First-principles data

CdI2-type hafnium diselenide
functional: LDA (VWN)
calculated band gap: 0.36 eV
expt.: band gap 1.1 eV